Computed values

Within DLPNO-CCSD(T)/CBS//B3LYP-D4 plus ωB97M-V/SMD solvation, the aqueous oxidation of the Al-N bond of Al(OH)2(H2O)-NH2 (a cluster model of AlN) by H2O2 (3 further explicit waters, etchant at 1 mol/L, multistep oxidation) (remark: this method missed its lab check; the metal has fewer neighbors than in many solids, so may react far more easily than its film; the metal may hold too few waters; ωB97M-V's barriers on metals are below measured ones) is found to have an effective activation Gibbs energy at 25 °C (maximum rise above the lowest preceding minimum, reactants included) of 152.7 kJ/mol and a base-10 logarithm of the per-bond Eyring rate in s⁻¹ at 25 °C and an etchant concentration of 1 mol L⁻¹ of -14.0.
Zr–O bond cleavage in Zr(OH)3-OZr(OH)3 (a cluster model of ZrO2) by HF2⁻ in aqueous solution (pathway with the entering group first bound to the metal, at 1 M etchant with 4 more explicit waters) was studied in ωB97M-V/SMD//B3LYP-D4 (remark: this method missed its lab check; the metal has fewer neighbors than in many solids, so may react far more easily than its film; the metal may hold too few waters; ωB97M-V's barriers on metals are below measured ones; forms with a further bridge, which can be much lower, were left out), where its effective activation Gibbs energy at 25 °C (maximum rise above the lowest preceding minimum, reactants included) equals 57.6 kJ/mol and its base-10 logarithm of the per-bond Eyring rate in s⁻¹ at 25 °C and an etchant concentration of 1 mol L⁻¹ equals 2.7.
Within r2SCAN-D4/SMD//B3LYP-D4, cleavage of the Ti–N bond in Ti(OH)3-NH2 by HO2⁻ in aqueous solution, the O-O bond of the attacking HO2⁻ staying whole, Ti(OH)3-NH2 modelling oxidized Ti nitride surfaces (pathway with the entering group first bound to the metal, at 1 M etchant with 3 more explicit waters) (remark: this method missed its lab check; the metal has fewer neighbors than in many solids, so may react far more easily than its film; the metal may hold too few waters; ωB97M-V's barriers on metals are below measured ones) is found to have an effective activation Gibbs energy at 25 °C (maximum rise above the lowest preceding minimum, reactants included) of 16.6 kJ/mol and a base-10 logarithm of the per-bond Eyring rate in s⁻¹ at 25 °C and an etchant concentration of 1 mol L⁻¹ of 9.9.
acid-promoted hydrolysis of the Ti–N linkage in Ti(OH)3-NHTi(OH)3, a molecular model of surface-oxidised titanium nitride, by H3O⁺ in the aqueous phase (hydrolytic pathway, 1 M etchant, 3 added explicit waters) was studied in r2SCAN-D4/SMD//B3LYP-D4 (remark: this method missed its lab check; rough, as its top isn't a saddle; the metal has fewer neighbors than in many solids, so may react far more easily than its film; the metal may hold too few waters; ωB97M-V's barriers on metals are below measured ones; forms with a further bridge, which can be much lower, were left out), where its effective activation Gibbs energy at 25 °C (maximum rise above the lowest preceding minimum, reactants included) equals 27.8 kJ/mol and its base-10 logarithm of the per-bond Eyring rate in s⁻¹ at 25 °C and an etchant concentration of 1 mol L⁻¹ equals 7.9.
Within DLPNO-CCSD(T)/CBS//B3LYP-D4 plus ωB97M-V/SMD solvation, the rupture of the Si–H bond in SiH3-H by hydrolysis in aqueous medium with NH3 as promoter (microsolvated by 3 extra waters, 1 mol/L etchant, associative route, not the most favorable path found) (remark: this method missed its lab check) is found to have an effective activation Gibbs energy at 25 °C (maximum rise above the lowest preceding minimum, reactants included) of 105.1 kJ/mol.
aqueous-phase H3PO4 attack cleaving the Sn–N linkage of the Sn(OH)3-NHSn(OH)3 cluster representing an oxidized tin nitride surface (pathway with the entering group first bound to the metal, at 1 M etchant with 3 more explicit waters) was studied in ωB97M-V/C-PCM//B3LYP-D4 (remark: this method missed its lab check; rough, as its top isn't a saddle; the metal has fewer neighbors than in many solids, so may react far more easily than its film; the metal may hold too few waters; ωB97M-V's barriers on metals are below measured ones; forms with a further bridge, which can be much lower, were left out), where its effective activation Gibbs energy at 25 °C (maximum rise above the lowest preceding minimum, reactants included) equals 69.2 kJ/mol and its base-10 logarithm of the per-bond Eyring rate in s⁻¹ at 25 °C and an etchant concentration of 1 mol L⁻¹ equals 0.7.
the breaking of the Si-N bond by OH⁻(aq) in SiN_x modeled as the cluster Si(OH)3-NHSi(NH2)3 (with 3 extra explicit water molecules and 1 M etchant, via an associative route) was studied in LC-ωPBE-D3(BJ)/SMD//B3LYP-D4 (remark: this method missed its lab check; ωB97M-V's Si-N barriers are far below those from measured etch rates), where its effective activation Gibbs energy at 25 °C (maximum rise above the lowest preceding minimum, reactants included) equals 57.1 kJ/mol and its base-10 logarithm of the per-bond Eyring rate in s⁻¹ at 25 °C and an etchant concentration of 1 mol L⁻¹ equals 2.8.
the aqueous scission of the tin–oxygen bond in Sn(OH)-OSnOH (a molecular model for SnO) by HF in the presence of H3O⁺ (microsolvated by 3 additional H2O, c(preassociated etchant) = 1 mol/L, entering ligand first adds to the metal center) was studied in r2SCAN-D4/SMD//B3LYP-D4 (remark: this method missed its lab check; rough, as its top isn't a saddle; the metal has fewer neighbors than in many solids, so may react far more easily than its film; the metal may hold too few waters; ωB97M-V's barriers on metals are below measured ones; forms with a further bridge, which can be much lower, were left out), where its effective activation Gibbs energy at 25 °C (maximum rise above the lowest preceding minimum, reactants included) equals 37.7 kJ/mol and its log₁₀(k_TST/s⁻¹) per bond (25 °C, [preassociated etchant] = 1 M) equals 6.2.
Within LC-ωPBE-D3(BJ)/SMD//B3LYP-D4, the aqueous cleavage of the Si-H bond of SiH-H on an edge of a ten-atom cage cut from silicon and capped with H, as on a (100) face (a cluster model of silicon) by OH⁻ with N(CH3)4⁺ (with 3 extra water molecules treated explicitly, 1 mol L⁻¹ preassembled etchant, via an associative pathway) (remark: this method missed its lab check; B3LYP-D4 and ωB97M-V disagree, so the saddle may be misplaced) is found to have an effective activation Gibbs energy at 25 °C (maximum rise above the lowest preceding minimum, reactants included) of 57.4 kJ/mol and a log₁₀(k_TST/s⁻¹) per bond (25 °C, [preassociated etchant] = 1 M) of 2.7.
Within ωB97M-V/SMD//B3LYP-D4, aqueous-phase scission of the gallium–oxygen bond in Ga(OH)2(H2O)-OGa(OH)2(H2O) (a molecular model for Ga2O3) by H2SO4 (explicit solvation by 3 further H2O, 1 mol/L etchant with its constituents already together, a pathway other than the lowest identified, initiated by coordination of the new group to the metal) (remark: this method missed its lab check; the metal has fewer neighbors than in many solids, so may react far more easily than its film; the metal may hold too few waters; ωB97M-V's barriers on metals are below measured ones; forms with a further bridge, which can be much lower, were left out) is found to have an effective activation Gibbs energy at 25 °C (maximum rise above the lowest preceding minimum, reactants included) of 62.2 kJ/mol.
Within LC-ωPBE-D3(BJ)/SMD//B3LYP-D4, the aqueous-phase reaction of HF2⁻ with the hydrogen-terminated Si10 cage that cleaves the Si(OH)2-Si bond at an edge site representing the (100) surface (microsolvated by 3 extra waters, 1 mol/L etchant, associative route, not the most favorable path found) (remark: this method missed its lab check) is found to have an effective activation Gibbs energy at 25 °C (maximum rise above the lowest preceding minimum, reactants included) of 70.9 kJ/mol.
Within ωB97M-V/C-PCM//B3LYP-D4, the aqueous cleavage of the Zr-O bond of Zr(OH)3-OZr(OH)3 (a cluster model of ZrO2) by H2SO4 (3 further explicit waters, etchant at 1 mol/L, its parts already together, an alternative to the lowest path found, a path on which the metal first binds the new group) (remark: this method missed its lab check; the metal has fewer neighbors than in many solids, so may react far more easily than its film; the metal may hold too few waters; ωB97M-V's barriers on metals are below measured ones; forms with a further bridge, which can be much lower, were left out) is found to have an effective activation Gibbs energy at 25 °C (maximum rise above the lowest preceding minimum, reactants included) of 68.4 kJ/mol.
the aqueous cleavage of the W-O bond of WO2(OH)-OWO2OH (a cluster model of WO3) by two HF (3 further explicit waters, etchant at 1 mol/L, its parts already together, an alternative to the lowest path found, a path on which the metal first binds the new group) was studied in r2SCAN-D4/SMD//B3LYP-D4 (remark: this method missed its lab check; rough, as a constrained structure stands in for a saddle; the metal has fewer neighbors than in many solids, so may react far more easily than its film; the metal may hold too few waters; ωB97M-V's barriers on metals are below measured ones; forms with a further bridge, which can be much lower, were left out), where its effective activation Gibbs energy at 25 °C (maximum rise above the lowest preceding minimum, reactants included) equals 53.2 kJ/mol.
H3PO4-assisted hydrolysis of the Si–O bond in the silicon oxynitride cluster model Si(OH)3-OSi(NH2)3 in aqueous solution (with 3 extra explicit water molecules and 1 M etchant, via an associative route) was studied in ωB97M-V/SMD//B3LYP-D4 (remark: this method missed its lab check), where its effective activation Gibbs energy at 25 °C (maximum rise above the lowest preceding minimum, reactants included) equals 81.2 kJ/mol, its base-10 logarithm of the per-bond Eyring rate in s⁻¹ at 25 °C and an etchant concentration of 1 mol L⁻¹ equals -1.4 and its log k2 (Eyring, per bond, k2 in M⁻¹ s⁻¹, 25 °C, infinite dilution) equals 1.9.
Within LC-ωPBE-D3(BJ)/SMD//B3LYP-D4, the aqueous oxidation of the Si-Si bond of SiH2-SiH2 in the ring SiH2(SiH2)5 (a cluster model of amorphous silicon) by H2O2 (3 additional explicit waters, etchant concentration 1 mol L⁻¹, via a stepwise oxidation mechanism, not the lowest route located) (remark: this method missed its lab check) is found to have an effective activation Gibbs energy at 25 °C (maximum rise above the lowest preceding minimum, reactants included) of 152.8 kJ/mol.
Within PBE0-D3(BJ)/SMD//B3LYP-D4, the aqueous cleavage of the Si-O bond of Si(OH)3-OC(O)CH3 (a cluster model of deposited SiO2) by F⁻ (with 3 extra explicit water molecules and 1 M etchant, via an associative route) (remark: this method missed its lab check) is found to have an effective activation Gibbs energy at 25 °C (maximum rise above the lowest preceding minimum, reactants included) of 32.2 kJ/mol and a base-10 logarithm of the per-bond Eyring rate in s⁻¹ at 25 °C and an etchant concentration of 1 mol L⁻¹ of 7.2.